compound	symmetry	method	magnetocrystalline anisotropy constant [MJ/m³]	magnetocrystalline anisotropy energy [meV per magnetic atom]
MnMgSb$_2$S$_4$Br$_2$	C2/m	r2SCAN + SOC	0.062	0.089